Simulation summary

Q: What does DFT (r2SCAN) give for Tb2GaTe (Cmcm)?
A: The ΔE$_f$ is -1.20 eV atom⁻¹.

Q: What does DFT (r2SCAN) give for monoclinic Sc$_5$S$_7$ (#12)?
A: The ΔE$_f$ is -2.16 eV atom⁻¹.

Task: estimate the DFT (r2SCAN) result for Sc3Rh4Si4 (Immm).
Answer: γ (most stable face and termination) 1.57 J m-2 and electron work function for the energetically most favorable surface orientation and termination 4.27 eV

Task: estimate the a learned potential, on slabs that it relaxed and DFT didn't result for hexagonal ZnSrOSe (#186).
Answer: average surface energy of the equilibrium crystal shape from slabs relaxed with a machine-learned potential rather than DFT 0.73 J m-2, relative area of the predominant {hkl} family on the equilibrium crystal shape (ECS), from MLIP-optimized slabs without DFT reoptimization 63 %, equilibrium morphology flatness from MLFF-optimised slabs without DFT re-optimisation 1, Wulff shape elongation (MLIP-relaxed slabs, no DFT relaxation) 1.64 and Wulff particle sphericity Ψ (surface slabs relaxed by a machine-learning force field, not DFT) 0.90

Task: estimate the DFT (r2SCAN) result for orthorhombic Ir$_2$LaP (#63).
Answer: atomic volume 18.4 Å³/atom

Q: What does DFT (r2SCAN) give for monoclinic dicalcium ruthenate (#14)?
A: The bulk modulus is 139 GPa.

Task: estimate the r2SCAN+rVV10 result for triclinic W$_3$TeO$_{12}$ (#1).
Answer: net spin moment 0.00 μ_B/atom

Task: estimate the r2SCAN+U result for Sr7PbCu8O16 (I4/mmm).
Answer: ΔE$_f$ -1.85 eV atom⁻¹